First-principles data

- an isolated pair of neutral Sr atoms, lowest electronic state found, relative to the separate atoms: scalar-relativistic ωB97M-V (remark: not checked against measurements) E_int at R = 1.3 Å 71.46 eV, E_int at R = 1.4 Å 51.19 eV, E_int at R = 1.5 Å 37.23 eV, E_int at R = 1.6 Å 27.35 eV, E_int at R = 1.8 Å 15.20 eV, E_int at R = 2 Å 8.882 eV
- 180° domain wall on the (31-40) plane in wurtzite GaP, IDB*-type boundary kinked every 3½ cells, advancing by displacement of its kinks: GGA-PBEsol (remark: not checked against measurements) DW energy 265.9 mJ/m², Peierls energy barrier for one-step translation of the whole domain wall 137.1 mJ/m², ΔP across the domain wall 189.0 μC/cm2
- amorphous 2:2:1 indium-gallium-zinc oxide, O atom (bonded to 1 In and 2 Ga; 3.40 Å from the defect) at interstitial H (charge -1; as a hydroxyl; nearest metals Zn at 2.3 Å, Ga at 2.4 Å, Ga at 2.4 Å, In at 2.8 Å and In at 2.9 Å): r²SCAN (remark: such values missed their lab check; a learned potential made the glass; it may ionize in a larger cell; metals trap two of the electrons, and in HSE06 such forms are almost never as stable as charge +1) ¹⁷O quadrupolar coupling constant C_Q 4.76 MHz, electric field gradient asymmetry parameter 0.16
- gas-phase reaction V(tBu)Cl3 → VCl3 + tBu: PBE0-D3(BJ) d(V-C) to the leaving ligand in the reactant 1.986 angstrom, total Wiberg-Mayer bond order to the leaving ligand 0.81, k_rel (relaxed force constant) of the bond undergoing dissociation 198 N/m, q_Bader(leaving ligand) in the reactant -0.08 e, non-ZPE-corrected dissociation energy to fragments in their unrelaxed geometries 209 kJ mol⁻¹
- amorphous 3:2:1 indium-gallium-zinc oxide, O atom (bonded to 2 In, 1 Ga and 1 Zn; 4.00 Å from the defect) at interstitial H (charge -1; as H on metal; nearest metals Ga at 1.8 Å, In at 2.0 Å, Zn at 2.4 Å, In at 2.5 Å and Ga at 2.8 Å): r²SCAN (remark: such values missed their lab check; a learned potential made the glass; usually not the lowest form at this charge; includes a lasting rearrangement of the glass) ¹⁷O quadrupolar coupling constant C_Q 1.96 MHz, electric field gradient asymmetry parameter 0.85
- loss of H⁺ from gas-phase CHF2⁺ leaving neutral CF2: ωB97M-V//ωB97X-D3(BJ) (remark: not checked against measurements) 0 K dissociation energy 7.47 eV
- reaction SiOC(CH3)(CHC(CH3)(O))* → acac* + Si* on Si-terminated CoSi2(111), acac: acetylacetonate: optB88-vdW//rev-vdW-DF2 (remark: not checked against measurements) reaction energy with each species adsorbed separately 0.18 eV
- amorphous Al2O3 surface bearing 7.2 OH groups per nm², MoO2Cl2 adsorbed on a full inhibitor layer of bis(dimethylamino)dimethylsilane (bound by SiMe2(NMe2)2 + H* → SiC4H12N* + C2H7N; 1.8 per nm²), less one molecule per cell,, 1.11 nm² of surface per supercell: transition-state theory on rev-vdW-DF2//r2SCAN+rVV10 (remark: not checked against measurements; one patch of a glass that a learned potential made; the slab has a lower form; with estimated vibrations) Arrhenius Ea for molecular desorption at 400 °C 1.21 eV, log10 of the first-order rate constant for molecular desorption in s⁻¹ at 250 °C 6.1, log10 of the first-order rate constant for molecular desorption in s⁻¹ at 400 °C 8.7, log10 of the first-order rate constant for molecular desorption in s⁻¹ at 550 °C 10.3
- amorphous In-Ga-Zn oxide (In:Ga:Zn = 1:1:2), Zn atom (bonded to 4 O; 3.76 Å from the defect) at interstitial H (charge +1; as a hydroxyl; nearest metals Ga at 2.4 Å, Zn at 2.5 Å, Zn at 2.6 Å, Zn at 2.8 Å and Ga at 2.9 Å): LAK on r2SCAN geometries (remark: such values missed their lab check; a learned potential made the glass) ⁶⁷Zn quadrupole coupling C_Q (eQV_zz/h) -23.9 MHz
- ZB InAs, Ge(As), using elemental reference phases for the atomic chemical potentials: HSE (remark: not checked against measurements) formation energy ΔEf with the Fermi level at the center of the bandgap 1.62 eV, stable charge state q at midgap EF -1 e, formation energy (charge 0, Fermi level at VBM) 1.65 eV, formation energy (charge -1, Fermi level at VBM) 1.83 eV
- adsorbed Ir(CH2CHCH2)2(CH2CCH2) on Ir(211): rev-vdW-DF2 (remark: this method missed its lab check) reaction energy of formation from solid iridium, gaseous CH4 and gaseous H2 5.15 eV
- In-Ga-O in the amorphous phase (In:Ga at. ratio 1:5), O atom (bonded to 3 Ga; 2.52 Å from the defect) at an O vacancy (charge 0; the missing O was bonded to 4 Ga; nearest metals Ga at 1.3 Å, Ga at 1.6 Å, Ga at 2.3 Å, Ga at 2.3 Å and Ga at 3.4 Å): r²SCAN (remark: not checked against measurements; a learned potential made the glass; with the core hole its sign may differ) initial-state contribution to the O 1s binding energy shift from the average over O atoms in the defect-free film -0.22 eV, initial-state O 1s core-level binding energy shift relative to the same atom in the defect-free structure 0.18 eV